Computed values

r²SCAN run on tantalum hemicarbide in P3̄m1, No. 164, vacancy-assisted Y migration, replacing tantalum, with a tantalum-site vacancy as its partner (remark: not checked against measurements) finished: solute-vacancy binding energy (positive if they attract) = 1.11 eV
r²SCAN+rVV10 run on clean monoclinic HfO₂(1̄11) slab, C atom (bonded to 3 H and Pt, and to Hf of the surface) of intact adsorbed Pt(MeCp)Me3, areal coverage of 0.76 per square nanometer finished: shortest bond length C-H = 1.09 Å, longest bond length C-H = 1.10 Å, bond length C-Pt = 2.05 Å, bond length C-Hf (to the surface) = 2.89 Å, height above the adsorbate-free surface's top heavy atom = 1.5 Å
LAK on r²SCAN geometries run on amorphous In-Ga-Zn oxide (In:Ga:Zn = 3:1:1), In atom (bonded to 6 O; to 5 O without the defect; 3.83 Å from the defect) at interstitial H (charge -1; as H on metal; nearest metals Zn at 1.6 Å, In at 1.9 Å, In at 3.0 Å, In at 3.4 Å and In at 3.5 Å) (remark: such values missed their lab check, which had only other elements; a learned potential made the glass; usually not the lowest form at this charge) finished: quadrupole coupling C_Q of ¹¹⁵In = -173 MHz
r²SCAN on r²SCAN+rVV10 geometries run on glassy HfSiO₄, reaction Si-O + HBr → Si-Br + H-O of one molecule with one Si-O bond, averaged over 3 representative bonds (remark: the same calculation in r2SCAN+rVV10 missed its lab check on reaction energies; a learned potential made the glass; the search is unsure in glasses with a metal; many such bonds gave no path; at some sites the attacked bond doesn't fully break) finished: reaction energy (from the free gas and the empty glass, negative if favourable) = 1.45 eV
TASK on r²SCAN geometries run on tantalum-doped rutile GeO₂ (P42/mnm), 4.17% Ge-site substitution, 1.5×10²¹ cm⁻³, regularly spaced neutral dopants, constrained to the pristine r2SCAN cell, no SO coupling (remark: the same calculation in HSE06 missed its lab check; other states lie between the host-like edges) finished: computed change in the band gap on doping (between the host-like band edges) = 0.216 eV
rev-vdW-DF2 run on Si on Se's site in free-standing monolayer 1T-HfSe2 (remark: such values missed their lab check) finished: transition level above valence band (-1/-2) = 0.73 eV, transition level below conduction band (-1/-2) = -0.16 eV, transition level relative to the vacuum level (-1/-2) = -4.96 eV
ωB97M-V/SMD//B3LYP-D4 run on second intermediate in the aqueous cleavage of the Si-O bond of SiF3-OHf(OH)3 (a cluster model of a silicate of Hf) by H3PO4, 3 further explicit waters, etchant at 1 mol/L, associative path; at this point: adduct finished: Si-O Wiberg bond order (bond to the leaving group) = 0.51, intrinsic atomic orbital charge on the central Si = 2.03 e, intrinsic atomic orbital charge on the leaving O = -0.83 e
PBEsol on HSE06 geometries run on diamond cubic Si in Fd-3m, Zn on Si's site next to interstitial Co, charge 0, spin 1/2, about Cs symmetry, nucleus: Si with 4 Si at 2.36 to 2.39 Å and 1 Co at 2.84 Å, 2.84 Å from the atom with the most spin (remark: the ground state is unsure; may be spin-contaminated; the isotropic part lacks core polarization) finished: isotropic ²⁹Si hyperfine coupling a = -12.2 MHz, axial ²⁹Si hyperfine coupling b (A∥ = a + 2b) = -1.32 MHz